Calculated properties

Task: estimate the ωB97M-V//r²SCAN+rVV10 result for the reaction InCl2* + F* + SiCl4(g) → InCl3* + SiFCl3(g) at a top In atom (originally bonded to 6 F) on InF3(01-12) (1.17 nm² cell) (remark: not checked against measurements; a state may be metastable).
Answer: ΔE<sub>uptake</sub> of the ligand -0.48 eV

Q: What does RPBE//r²SCAN+rVV10 give for the reaction Mg(NH3)* + NH3(g) → Mg(NH3)2* at a top Mg atom (originally bonded to 5 F) on MgF2(110) (1.58 nm² cell) (remark: not checked against measurements; a state may be metastable)?
A: The ΔE<sub>uptake</sub> of the ligand is 0.21 eV.